| Compound | Space group | System | Functional | Remark | Result |
|---|---|---|---|---|---|
| SiC | F-43m | slip by 1/2[1-10] on (111), in the shuffle set | PBEsol on r2SCAN geometries | not checked against measurements | unstable SFE with out-of-plane relaxation only 3716 mJ/m² |
| hexagonal indium nitride (InN) | P63mc | slip by 1/3[1-100] on (0001), glide set, εxx = εyy = +2% with z along the slip-plane normal | HSE06 on r2SCAN geometries | not checked against measurements; the cell has little or no gap | unstable SFE with out-of-plane relaxation only 1344 mJ/m²; γ-surface energy at the full slip vector, atoms relaxed only perpendicular to the slip plane 134 mJ/m² |
| cubic Ni-Al compound NiAl | Pm-3m | slip by [001] on (110), 2% biaxial compressive strain in the plane | RPBE on r2SCAN geometries | not checked against measurements | unstable stacking-fault energy, also relaxed sideways 663 mJ/m² |
| hexagonal BN | P63mc | slip by 1/3[-12-10] on (10-10), cut through the narrow interlayer gap, 0.73 Å wide | LDA on r2SCAN geometries | not checked against measurements | unstable SFE with out-of-plane relaxation only 4930 mJ/m² |
| cubic Pd | Fm-3m | slip by 1/2[1-10] on (110) | PBEsol on r2SCAN geometries | not checked against measurements | unstable SFE with out-of-plane relaxation only 732 mJ/m² |
| Ti | P63/mmc | slip by 1/3[1-100] on (0001), under 3% tensile strain along the plane's normal, counting the work against that constant stress | PBEsol on r2SCAN geometries | not checked against measurements; the true top may lie between two points | unstable SFE with out-of-plane relaxation only 375 mJ/m²; γ-surface energy at the full slip vector, atoms relaxed only perpendicular to the slip plane 291 mJ/m² |
| cubic Co-Al compound CoAl | Pm-3m | slip by 1/2[1-11] on (110), 3% tensile strain normal to the plane, including the work done against the constant normal stress | PBEsol on r2SCAN geometries | not checked against measurements | unstable SFE with out-of-plane relaxation only 1167 mJ/m²; γ-surface energy at the full slip vector, atoms relaxed only perpendicular to the slip plane 1092 mJ/m² |
| cubic Cu-Au compound Cu3Au | Pm-3m | slip by 1/2[1-10] on (111), interplanar spacing at the slip plane 2.09 Å, 3% compressive strain normal to the slip plane, work against the constant normal stress included | PBEsol on r2SCAN geometries | not checked against measurements | unstable SFE with out-of-plane relaxation only 725 mJ/m²; γ-surface energy at the full slip vector, atoms relaxed only perpendicular to the slip plane 168 mJ/m² |